compound	system	method	remark	result
the reaction NiCp2* + O* → Ni(Cp)* + cyclo[CH(O)CHCHCHCH]* on Ni(111)	-	harmonic transition-state theory on optB88-vdW//rev-vdW-DF2	the same calculation in rev-vdW-DF2 missed its lab check on barriers; the program warned about an electronic state; the path may rise further; a lower path, on which other bonds change too, may exist; only an estimate, as no saddle converged	log10 of the site-normalized forward rate constant in s⁻¹ at unit coverages, 200 °C 9.3; log10 of the site-normalized forward rate constant in s⁻¹ at unit coverages, 300 °C 9.8; log10 of the site-normalized forward rate constant in s⁻¹ at unit coverages, 400 °C 10.2; common logarithm of the rate constant of the back reaction in s⁻¹ per site, at 300 °C and unit coverages 4.4
the reaction H2O* + I* → HI* + OH* on Si-terminated HfSi(210) (axes b < c < a)	-	harmonic transition-state theory on optB88-vdW//rev-vdW-DF2	the same calculation in rev-vdW-DF2 missed its lab check on barriers; a lower minimum lies just before the saddle	log10 of the site-normalized forward rate constant in s⁻¹ at unit coverages, 200 °C 4.0; log10 of the site-normalized forward rate constant in s⁻¹ at unit coverages, 300 °C 5.5; log10 of the site-normalized forward rate constant in s⁻¹ at unit coverages, 400 °C 6.6
the reaction Hf(N(CH3)2)Cp(NH)* → Hf(HN(CH3)2)CpN* on Hf/N-terminated HfN(100)	-	harmonic transition-state theory on r²SCAN+rVV10//rev-vdW-DF2	the same calculation in rev-vdW-DF2 missed its lab check on barriers	log10(k$_1$/s⁻¹), forward step, T = 200 °C -15.7; log10(k$_1$/s⁻¹), forward step, T = 300 °C -10.6; log10(k$_1$/s⁻¹), forward step, T = 400 °C -6.9; log10 of the reverse rate coefficient in s⁻¹ at 300 °C 8.8
the reaction SiHI3* → SiHI2* + I* on Ni-terminated δ-Ni2Si(100) (axes b < a < c) precovered with 2.9 PF3 per nm²	1.05 nm² cell	harmonic transition-state theory on r²SCAN+rVV10//rev-vdW-DF2	the same calculation in rev-vdW-DF2 missed its lab check on clean surfaces' barriers; the layer rearranges into a higher form than its reference, and a lower one may exist; an adsorbate has partly split; an adsorbed state may be short-lived	log10(k$_1$/s⁻¹), forward step, T = 200 °C 8.9; log10(k$_1$/s⁻¹), forward step, T = 300 °C 9.6; log10(k$_1$/s⁻¹), forward step, T = 400 °C 10.0
the reaction CH3CCH* → CH2CCH* + H* on Ir(100)	-	harmonic transition-state theory on r²SCAN+rVV10//rev-vdW-DF2	the same calculation in rev-vdW-DF2 missed its lab check on barriers	log10(k$_1$/s⁻¹), forward step, T = 200 °C 7.8; log10(k$_1$/s⁻¹), forward step, T = 300 °C 8.7; log10(k$_1$/s⁻¹), forward step, T = 400 °C 9.3; common logarithm of the rate constant of the back reaction in s⁻¹ per site, at 300 °C and unit coverages 5.8; log10 of the reaction probability per incident gas molecule at 300 °C 0.0
loss of one H atom from adsorbed Ru(C$_2$H$_5$)Cl$_3$ to the Al/Ru-terminated RuAl(110) surface, leaving Ru(C$_2$H$_4$)Cl$_3$* and H*	-	harmonic transition-state theory on optB88-vdW//rev-vdW-DF2	the same calculation in rev-vdW-DF2 missed its lab check on barriers	log10(k$_1$/s⁻¹), forward step, T = 200 °C 6.1; log10(k$_1$/s⁻¹), forward step, T = 300 °C 7.3; log10(k$_1$/s⁻¹), forward step, T = 400 °C 8.1; common logarithm of the rate constant of the back reaction in s⁻¹ per site, at 300 °C and unit coverages 5.3
reaction Cu(dmap)2* → Cu(dmap)* + dmap* on Al-terminated θ-CuAl2(001) precovered with 16.4 H per nm²	1.83 nm² cell, dmap: 1-dimethylamino-2-propoxide	harmonic transition-state theory on rev-vdW-DF2	this method missed its lab check on clean surfaces' barriers; the surface itself rearranges; a bond is so stretched that an adsorbate may be little more than its pieces; the layer rearranges into a higher form than its reference, and a lower one may exist; an adsorbed state may be short-lived; it may split as it lands; may include a further rebuilding of the surface; may be too fast, as any rise to the separated fragments isn't counted	log10(k$_1$/s⁻¹), forward step, T = 200 °C 11.9; log10(k$_1$/s⁻¹), forward step, T = 300 °C 12.1; log10(k$_1$/s⁻¹), forward step, T = 400 °C 12.2
reaction Pt(CH3)3(Cp)* + H* → Pt(CH3)3* + CpH* on Si-terminated PtSi(011) (axes b < a < c) precovered with 2.5 H per nm²	cell cross-section 1.58 nm^2	harmonic transition-state theory on r²SCAN+rVV10//rev-vdW-DF2	the same calculation in rev-vdW-DF2 missed its lab check on clean surfaces' barriers; the path may rise further; only an estimate, as no saddle converged; may be too fast, as any rise to the separated fragments isn't counted	log10 of the site-normalized forward rate constant in s⁻¹ at unit coverages, 200 °C -0.8; log10 of the site-normalized forward rate constant in s⁻¹ at unit coverages, 300 °C 1.5; log10 of the site-normalized forward rate constant in s⁻¹ at unit coverages, 400 °C 3.1
cyclo[CH(SiI$_2$)CHCHCHCH]* → cyclo[CH(SiI)CHCHCHCH]* + I* on the Ni/Si-terminated NiSi(010) surface (axes b < a < c)	-	harmonic transition-state theory on rev-vdW-DF2	this method missed its lab check on barriers; a bond is so stretched that an adsorbate may be little more than its pieces	log10(k$_1$/s⁻¹), forward step, T = 200 °C 11.3; log10(k$_1$/s⁻¹), forward step, T = 300 °C 11.5; log10(k$_1$/s⁻¹), forward step, T = 400 °C 11.6
reaction MoCp(NO)* → Mo(Cp)* + NO* on Mo(111)	-	harmonic transition-state theory on RPBE//rev-vdW-DF2	only an estimate, as no saddle converged	log10(k$_1$/s⁻¹), forward step, T = 200 °C 8.9; log10(k$_1$/s⁻¹), forward step, T = 300 °C 9.4; log10(k$_1$/s⁻¹), forward step, T = 400 °C 9.8
loss of one I atom from adsorbed SiFI$_2$ to the Si/Ti-terminated Ti$_5$Si$_3$(0001) surface, leaving SiFI* and I*	-	harmonic transition-state theory on optB88-vdW//rev-vdW-DF2	the same calculation in rev-vdW-DF2 missed its lab check on barriers; the program warned about an electronic state; the barrier may be far too high, as the path may not begin at the reactant's lowest pose	log10(k$_1$/s⁻¹), forward step, T = 200 °C 5.4; log10(k$_1$/s⁻¹), forward step, T = 300 °C 6.7; log10(k$_1$/s⁻¹), forward step, T = 400 °C 7.6; common logarithm of the rate constant of the back reaction in s⁻¹ per site, at 300 °C and unit coverages -5.6
reaction Mo((CH3)3CN)2(N(CH3)2)2* → Mo((CH3)3CN)2(CH3NCH2)(N(CH3)2)* + H* on Si-terminated Mo5Si3(110)	-	harmonic transition-state theory on r²SCAN+rVV10//rev-vdW-DF2	the same calculation in rev-vdW-DF2 missed its lab check on barriers	log10(k$_1$/s⁻¹), forward step, T = 200 °C 0.8; log10(k$_1$/s⁻¹), forward step, T = 300 °C 2.6; log10(k$_1$/s⁻¹), forward step, T = 400 °C 3.8; common logarithm of the rate constant of the back reaction in s⁻¹ per site, at 300 °C and unit coverages 2.9; log10 of the reaction probability per incident gas molecule at 300 °C 0.0